First-principles data

LAK predicts that the (0 1 0) surface of monoclinic InAl2AsBi2 (Cm, #8) (slab thickness = 8.9 Å) has an ionization potential (IP) of 4.60 eV.